DFT results

hydroxylated m-ZrO2(-111) termination (per nm²: 2.3 terminal OH, 2.3 μ-OH, 2.3 H2O), C atom (in C9H24HfN3; bonded to 3 H and C; one of 3 alike) of the adsorbed product of the step O-H* + Hf(NEtMe)4 → O-Hf(NEtMe)3* + HNEtMe, at a coverage of 0.75/nm² by r2SCAN ΔSCF on r2SCAN+rVV10 geometries (remark: not checked against measurements; the product may have lower forms) => C 1s core-level shift vs. C bound to 3 H and another C in gas-phase TEMAH -0.60 eV, ground-state (initial-state) contribution to the C 1s CLS relative to C bonded to 3 H and C in gas-phase Hf(NEtMe)4 0.26 eV, relaxation part of the C 1s core-level binding-energy shift relative to C with 3 H and C neighbors in isolated gas-phase tetrakis(ethylmethylamino)hafnium -0.86 eV